At the r2SCAN level, Nb4Ru5In (space group P4/mmm) shows a ΔH_f of -0.3 eV/atom. According to r2SCAN, Sr3Ca2Si2N6 (space group C2/c) has a ΔH_f of -1.3 eV/atom. At the r2SCAN level, Ca2Al3 (space group Fdd2) shows a ΔH_f of -0.3 eV/atom. At the r2SCAN level, Ca3ZnO4 (space group Pmn2_1) shows a ΔH_f of -2.7 eV/atom. At the r2SCAN level, SrNi3As2 (space group C2/m) shows a ΔH_f of -0.6 eV/atom. According to r2SCAN, Sc3NiZn (space group Cmcm) has a ΔH_f of -0.3 eV/atom. According to r2SCAN, Hf9Mo4B (space group P63/mmc) has a ΔH_f of -0.2 eV/atom. At the r2SCAN+rVV10 level, Ag2GaGeSe4 (space group I-4) shows a ΔH_f of -0.3 eV/atom. At the r2SCAN level, YRuIn (space group P2_1/m) shows a ΔH_f of -0.4 eV/atom. At the r2SCAN+rVV10 level, La6Ag2ON (space group P21/c) shows a ΔH_f of -1.1 eV/atom. According to r2SCAN+rVV10, K3BiCl6 (space group P2_1/c) has a ΔH_f of -1.9 eV/atom. At the r2SCAN level, Cu2ZnO4 (space group Pbcm) shows a ΔH_f of -0.9 eV/atom. According to r2SCAN, MoRhPt3 (space group Cm) has a ΔH_f of -0.2 eV/atom. According to r2SCAN, Pd2Au2Zn (space group I4/mmm) has a ΔH_f of -0.3 eV/atom. According to r2SCAN, Ba6Pt3Sb (space group P2_1/m) has a ΔH_f of -0.9 eV/atom. At the r2SCAN+rVV10 level, Y6BiAs2Te3 (space group C2/m) shows a ΔH_f of -1.6 eV/atom. According to r2SCAN, Mg2AgAuGa (space group P2_1/m) has a ΔH_f of -0.3 eV/atom. At the r2SCAN+rVV10 level, In2SbTe (space group P4/mmm) shows a ΔH_f of -0.3 eV/atom. According to r2SCAN+U, MgMn4Si8O22 (space group P1) has a ΔH_f of -2.8 eV/atom. At the r2SCAN level, CuAu12Zn7 (space group R-3) shows a ΔH_f of -0.1 eV/atom. According to r2SCAN, Gd2RuGa6 (space group Fm-3m) has a ΔH_f of -0.6 eV/atom. According to r2SCAN, PtAlGe (space group F-43m) has a ΔH_f of -0.7 eV/atom. At the r2SCAN+rVV10 level, Rb2Sn2SbP (space group P3m1) shows a ΔH_f of -0.4 eV/atom. According to r2SCAN, CaLa2Sn5 (space group Cmcm) has a ΔH_f of -0.7 eV/atom.